According to r2SCAN+rVV10//rev-vdW-DF2, the reaction of adsorbed H2O with adsorbed O to give 2 adsorbed OH on Ir(211) (remark: the same calculation in rev-vdW-DF2 missed its lab check) has an activation energy E_a (reference: reactants adsorbed separately) of 0.40 eV.
According to HSE06-D3(BJ)//r2SCAN+rVV10, the reaction Si2H5* + H* → SiH2* + SiH4(g) (elimination from an adsorbed fragment; the group's SiH3 leaves with the other site's H, and its Si atom bonds to that site) at two bonded surface atoms (Ge-Si2H5 and Ge-H) on silicon (110) passivated with hydrogen except at the sites involved (1.25 nm² cell) (remark: its k-points omit Γ, so the gap may be too wide) has a calculated thin-slab E_g including surface states prior to reaction of 2.48 eV, an energy of the slab's highest occupied state with respect to vacuum prior to reaction of -5.54 eV, an E_LUMO of the slab vs. vacuum (before the step) of -3.06 eV, a calculated HOMO–LUMO gap of the thin slab at the TS (including surface states) of 1.10 eV, a calculated post-reaction bandgap of the thin slab with surface states included and any volatile product desorbed of 2.15 eV and a highest occupied orbital energy E_HOMO of the reacted slab (vacuum level at zero, any gaseous product desorbed) of -5.15 eV.
According to PBE0-D3(BJ)//ωB97X-D3(BJ), gaseous Zr(NMe2)⁻ (triplet, anion of: (dimethylamido)zirconium) (remark: the singlet is spin-contaminated, so the true gap is probably about twice this) has an E_el(S = 0) − E_el(S = 1) of 0.21 eV.
At the r2SCAN+rVV10 level, tetrakis(dimethylamido)hafnium adsorbed on clean Pt(111) (1.07 nm² cell) (remark: its electronic state is in doubt) shows a change in the surface-normal dipole moment per cell on adsorption, positive if its positive end is on the vacuum side of 1.05 e Å, an adsorption-induced work function change of -1.79 eV, a zero-point vibrational energy correction to E_ads of 0.12 eV and a harmonic adsorption entropy at 250 °C and 1 bar of -304 J/(mol K).